| crystal | symmetry | system | functional | remark | result |
|---|---|---|---|---|---|
| CoFe₃N₄ (cobalt iron nitride) | No. 7 | - | r²SCAN | - | D(E) averaged from about 0.4 eV below to about 0.4 eV above EF 0.525 states/eV per atom |
| Be₄FePb intermetallic | No. 216 | - | PET-OMat-S (machine-learned potential) | without LO-TO splitting | highest-frequency Γ mode without LO–TO splitting 665 cm⁻¹ |
| GaSCl | No. 38 | under biaxial strain of +1.5% in the (001) plane, other dimensions fixed | r2SCAN+D4 | - | electron effective mass m* 0.32 m0 |
| K₂AgAuTe₂ (potassium silver gold telluride) | No. 187 | - | GGA-PBEsol | - | E_f -0.62 eV/atom |